Computed values

amorphous SiO₂ surface bearing 4.1 OH per square nanometre, etch step (*O)2SiF2 + HF(g) + HF(g) → (*O)SiF3 + *OH + HF(g) (HF breaking the Si-O back bond, with a second HF as the proton's relay), initial bond lengths at one Si site: Si–F 1.58 and 1.58 Å, Si–O 1.59 and 1.61 Å, cell area 1.45 nm²; ωB97M-V//r²SCAN+rVV10 with a CCSD(T) cluster correction (remark: not checked against measurements; a better way to the gas may need less; one patch of a glass that a learned potential made; one site of one small amorphous model; the reference surface relaxed to a lower form; the surface is metastable, as it has a lower form); product desorption energy 0.65 eV